ordered Lu<sub>2</sub>Te<sub>1.5</sub>S<sub>1.5</sub> (space group No. 6) / GGA-PBEsol (remark: doubtful: the cell and its end members may not have kept one structure) / energy of mixing from Lu2Te3 and Lu2S3 in the P21/m structure 27.46 meV/atom